CeLi2N2 in P-3m1, S incorporated on the N sublattice, 1 out of 12 / DFT (PBEsol) / total spin magnetic moment of the cell: 1 μB / largest on-site spin moment: 0.274 μB
Ni2Pt3Ti5Ge5 in C2, neutral vacant Ge site (site 3 of 3), simulation box of 30 atoms / DFT (PBEsol) (remark: doubtful: the moment doesn't fit the electron count, so bands are partly filled on this k-mesh) / total spin magnetic moment of the cell: 1.9 μB / largest on-site spin moment: 0.279 μB
Zn2Cd2SSe3 in P3m1, Bi incorporated on the Se sublattice (next to 4 Zn), 1 out of 12 / TASK (remark: doubtful: the moment doesn't fit the electron count, so bands are partly filled on this k-mesh) / total spin magnetic moment of the cell: 0.800 μB / largest on-site spin moment: 0.263 μB
TiSr2O3F2 in P4/nmm, vanadium incorporated on the Ti sublattice, doped with 25% vanadium / r2SCAN+D3(BJ) / total spin magnetic moment of the cell: 1 μB / largest on-site spin moment: 0.749 μB
AlIn5P4Sb2 in Pmm2, neutral antisite In on the P sublattice (site 1 of 3), simulation box of 24 atoms / DFT (PBEsol) (remark: doubtful) / total spin magnetic moment of the cell: 0.321 μB / largest on-site spin moment: 0.037 μB
Cd3PbSSe3 in Pmm2, Sb incorporated on the Pb sublattice, 1 out of 4 / TASK / total spin magnetic moment of the cell: 0.988 μB / largest on-site spin moment: 0.341 μB
Sr3Ba12P2Te13 in Fmm2, pair in the close arrangement / r2SCAN+D4 / total spin magnetic moment of the cell: 2 μB / largest on-site spin moment: 0.740 μB
SiO2 in Ibam, vanadium incorporated on the Si sublattice (site 2 of 2), 1 out of 12 / LDA+U / total spin magnetic moment of the cell: 1 μB / largest on-site spin moment: 0.942 μB
3R β-CuCNS in R3m, Ge substituting for N, 1 in 13 / DFT (PBEsol) / total spin magnetic moment of the cell: 1 μB / largest on-site spin moment: 0.113 μB
Tl3AsS3 in R3m, Sn incorporated on the As sublattice, doped at 1 in 4, biaxially strained by +1.6% in the (0001) plane / DFT (LDA) (remark: doubtful: the moment doesn't fit the electron count, so bands are partly filled on this k-mesh) / total spin magnetic moment of the cell: 0.876 μB / largest on-site spin moment: 0.124 μB
CdCN2 in R-3m, Ge incorporated on the N sublattice, doped with 6.25% germanium / DFT (r2SCAN) / total spin magnetic moment of the cell: 1 μB / largest on-site spin moment: 0.089 μB
stannite HgCu2SiTe4 in I-42m, Nb incorporated on the Hg sublattice, 1 out of 5 / DFT (r2SCAN) (remark: doubtful: the moment doesn't fit the electron count, so bands are partly filled on this k-mesh) / total spin magnetic moment of the cell: 1.5 μB / largest on-site spin moment: 1.277 μB
Sn3GeO8 in Pmmm, neutral vacant Sn site (site 1 of 3), simulation box of 24 atoms / SCAN / total spin magnetic moment of the cell: 4 μB / largest on-site spin moment: 0.579 μB
InSbF6 in C2/m, Ti incorporated on the In sublattice, 1 out of 4 / r2SCAN+rVV10 / total spin magnetic moment of the cell: 1 μB / largest on-site spin moment: 0.759 μB
RhPdNiAl in F-43m, Zn substituting for Ni, 1 in 8 / r2SCAN+rVV10 (remark: doubtful) / total spin magnetic moment of the cell: 7.037 μB
SrZrGe2O7 in C2, Al substituting for Ge, 1 in 6 / DFT (PBEsol) / total spin magnetic moment of the cell: 1 μB / largest on-site spin moment: 0.303 μB